Task: estimate the r2SCAN+rVV10 result for Nb_{Ge} in chalcopyrite ZnGeAs2 (space group I-42d) (1 in 10).
Answer: theoretical maximum bandgap in the neighbourhood of the Fermi energy 0.597 eV and theoretical HOMO-LUMO energy gap ΔEHL 0.597 eV
Measurements on undoped ZnGeAs2 (chalcopyrite, I-42d) find a band gap of 1.15 eV (at Γ).

Task: estimate the r²SCAN result for Na2PdH6(111) (space group Fm-3m) (4.2 Å film).
Answer: surface energy per unit area 0.21 J/m2

Task: estimate the evGW0@r2SCAN result for O_{i} (q = 0) in pinchite (Hg5O4Cl2) (44-atom cell).
Answer: theoretical maximum bandgap in the neighbourhood of the Fermi energy 1.426 eV and theoretical HOMO-LUMO energy gap ΔEHL 1.426 eV

Task: estimate the GGA-PBEsol result for Se_{Ge} (q = 0) (next to 1 S, 4 Se and 1 Te) in Ge6SSe2Te3 (space group P1) (24-atom cell, from the pure elements).
Answer: formation energy 1.30 eV

Q: What does SevenNet-0 (machine-learned potential) give for Hf2TaIr5 (space group Pbam)?
A: The polycrystalline transverse sound velocity is 1.233 km/s and the Debye temperature (elastic) is 165.1 K.

Q: What does evGW0@r2SCAN give for a 2D sheet of NiCl2 (space group P63mc) (2 layers)?
A: The theoretical bandgap energy is 6.68 eV.
In the lab, bulk NiCl2 (phase not stated) shows a band gap of 4.7 eV (charge-transfer gap).

Task: estimate the vdW-DF-cx result for Mn_{Ru} (5-fold site) in LaRu2Sb2 (space group Cmme) (1 in 12).
Answer: DOS near EF (about ±0.4 eV) 0.682 states/eV per atom, spin polarization near EF -8.96 %, net μ_spin per cell 3.323 Bohr magnetons and largest atomic spin magnetic moment 3.090 Bohr magnetons

Task: estimate the r²SCAN result for a neutral Zr vacancy in ZrWMoN2 (space group Cc) (30-atom cell).
Answer: DOS near EF (about ±0.4 eV) 0.392 states/eV per atom

Q: What does PET-OMat-S (machine-learned potential) give for Pd3Ni3Ag2AuIn6 (space group R3)?
A: The Hill shear modulus is 28.28 GPa, the Young's modulus E in the Hill approximation is 77.30 GPa, the highest Gamma-point phonon wavenumber of the calculated cell is 224.7 cm^-1, the energy of mixing ΔE_mix (reference states: PdNiAuIn2 and PdNiAgIn2, both in space group P3m1) is 1.019 meV per atom, the Voigt-Reuss-Hill Poisson ratio ν_VRH is 0.366 and the polycrystalline longitudinal sound velocity is 3.767 km/s.

Q: What does GGA-PBEsol give for Va_{Zr} (q = 0) in a sheet of Zr2TiS6 (27-atom cell) (remark: doubtful)?
A: The E_vac − E_VBM is 6.40 eV.

Task: estimate the DD-RSH-CAM result for ordered Mg0.4Cd0.6S (space group R3m).
Answer: theoretical maximum bandgap in the neighbourhood of the Fermi energy 3.381 eV and theoretical HOMO-LUMO energy gap ΔEHL 3.381 eV

Task: estimate the r2SCAN-L result for Va_{Hf} (q = 0) (next to 4 Ge) in Hf3Ge (space group P1) (32-atom cell, Hf-rich) (remark: doubtful: it includes the strain energy of another functional's geometry).
Answer: formation energy 2.81 eV